| compound | space group | theory | DOS(E$_{F}$) [per eV per atom] |
|---|---|---|---|
| Mg6PtCu5 | Cmmm | r2SCAN | 0.30 |
| Rh$_{6}$Cr$_{5}$Mo | No. 10 | r2SCAN | 0.84 |
| Sc4FeRu | P4/mmm | r2SCAN | 0.58 |
| Ni$_{3}$Si$_{2}$ | No. 63 | r2SCAN | 0.29 |
| NiMn$_{2}$ | No. 141 | r2SCAN | 0.53 |
| AlPd$_{2}$Mg | No. 225 | r2SCAN | 0.36 |
| CaGaF6 | Fm-3m | r2SCAN | 1.08 |
| RhW$_{4}$Ta$_{5}$ | No. 123 | r2SCAN | 0.53 |
| Ni5GaB | P4/mmm | r2SCAN | 0.67 |
| CoHf$_{2}$As | No. 11 | r2SCAN | 0.51 |
| Ca3Ni4Si4N3 | I4/mmm | r2SCAN | 0.26 |
| Pt$_{4}$Sc$_{3}$ | No. 148 | r2SCAN | 0.40 |
| Ag4Mg2F9 | C2/c | r2SCAN | 0.43 |
| PtCoFe$_{6}$ | No. 166 | r2SCAN | 0.39 |
| ReSc$_{3}$Y$_{3}$Te$_{2}$ | No. 189 | r2SCAN | 0.66 |
| IrTa$_{2}$S$_{6}$ | No. 12 | r2SCAN+rVV10 | 0.24 |
| Sr2AuGa4Ge3 | P-4m2 | r2SCAN | 0.31 |
| GaLa$_{4}$Te$_{2}$Se | No. 10 | r2SCAN+rVV10 | 0.50 |
| Zn$_{4}$Pt$_{5}$Mn | No. 123 | r2SCAN | 0.23 |
| VPtS$_{2}$ | No. 194 | r2SCAN | 0.32 |
| Y3Cu8Al3 | Immm | r2SCAN | 0.49 |
| AuPt$_{4}$La$_{2}$Sb$_{3}$ | No. 115 | r2SCAN | 0.39 |
| NbTaHf$_{2}$Ge$_{2}$ | No. 71 | r2SCAN | 0.37 |
| Zn$_{7}$La | No. 71 | r2SCAN | 0.34 |
| ZrSi2 | Cmcm | r2SCAN | 0.21 |
| SnGa$_{5}$Ag | No. 123 | r2SCAN | 0.42 |
| Tl$_{2}$CoPuCe$_{6}$ | No. 225 | r2SCAN | 1.25 |
| CuIr$_{3}$Y$_{2}$Si$_{4}$ | No. 115 | r2SCAN | 0.44 |
| PdMoHf$_{2}$ | No. 123 | r2SCAN | 0.61 |
| Sn$_{2}$Pd$_{2}$Mg$_{5}$ | No. 64 | r2SCAN | 0.41 |
| RhPt5 | P4/mmm | r2SCAN | 1.47 |
| Rh$_{3}$Ni$_{2}$O$_{8}$ | No. 12 | r2SCAN+U | 0.40 |